DFT results

When neutral interstitial oxygen (O_{i}) in tetragonal Pt5Rh3 (I4/mmm) (32-atom simulation cell, Pt-rich chemical potentials) is calculated with r²SCAN, the formation enthalpy is 1.16 eV.

We ran r²SCAN on neutral carbon on the germanium site (CGe) (next to 1 C) in triclinic Si6Ge3CSn2 (P1) (36-atom supercell, referenced to the pure elements) (remark: doubtful: it includes the strain energy of another functional's geometry) and found that its formation enthalpy is 2.62 eV.

We ran MACE-MPA-0 (machine-learned potential) on a neutral vacant antimony site (VSb) in tetragonal RbMnSb (P4/nmm) (24-atom supercell, -1.5% in-plane biaxial strain, (001)-oriented in the ordered crystal's frame, pure-element reservoirs) and found that its formation enthalpy is 2.39 eV.

We ran r2SCAN+D3(BJ) on a neutral S vacancy (site 2 of 2) in Li3BS3 (Pnma) (28-atom cell, from the pure elements) (remark: doubtful: it includes the strain energy of another functional's geometry) and found that its formation enthalpy is 4.38 eV.

When neutral sulfur on the tellurium site (STe) (site 2 of 4) in monoclinic Mg2Hg3STe4 (Cm) (30-atom supercell, referenced to the pure elements) is calculated with MACE-MPA-0 (machine-learned potential), the formation enthalpy is -0.05 eV.

When a neutral vacant sodium site (VNa) (site 2 of 2) in beta-sodium disulfide (+1% biaxial (0001) strain, 32-atom supercell, Na-rich conditions) is calculated with PBEsol, the formation enthalpy is 2.30 eV.

We ran PBE on a neutral vacant strontium site (VSr) in rhombohedral Sr2BN2Br (R-3m) (24-atom supercell, referenced to the pure elements) (remark: doubtful: it includes the strain energy of another functional's geometry) and found that its formation enthalpy is 6.27 eV.

We ran PBEsol on the neutral cadmium self-interstitial (Cd_{i}) in cubic ZnCd3S4 (P-43m) (32-atom supercell, referenced to the pure elements) and found that its formation enthalpy is 2.49 eV.

When neutral interstitial oxygen (O_{i}) in monoclinic SnGe9 (Cm) (30-atom simulation cell, Sn-rich chemical potentials) is calculated with r²SCAN (remark: doubtful: it includes the strain energy of another functional's geometry), the formation enthalpy is -1.54 eV.

We ran PBEsol on a neutral vacant aluminum site (VAl) in tetragonal Tc2Al (I4/mmm) (27-atom simulation cell, Al-rich chemical potentials) and found that its formation enthalpy is 3.42 eV.

We ran r²SCAN on a neutral vacant silicon site (VSi) (next to 4 Sn) in trigonal Sn2SiGe3 (P3m1) (36-atom supercell, referenced to the pure elements) (remark: doubtful: it includes the strain energy of another functional's geometry) and found that its formation enthalpy is 1.44 eV.

When a neutral vacant oxygen site (VO) (next to 2 Ru and 1 Ti) in tetragonal TiRuO4 (P-421m) (24-atom supercell, referenced to the pure elements) is calculated with PBE, the formation enthalpy is 3.56 eV.